Calculated properties

At the r2SCAN molecular dynamics level, a recoiling W atom in WSe2 (2H polytype, bonded to 6 Se, 150-atom cell at 0 K, at r2SCAN+rVV10's lattice, kicked about 3° off [10-10], 65° from pointing at a bonded neighbour, on a line that passes 1.5 Å from the W atom 2.9 Å ahead, one trajectory after a recoil of 29.7 eV) shows a number of vacant Se sites left of 0.00, a number of vacant W sites left of 1, a number of atoms left out of place (interstitial, shifted or on another element's site) of 2, a number of atoms that took a like atom's site of 0.00 and a final distance of the struck atom from its site of 2.8 Å.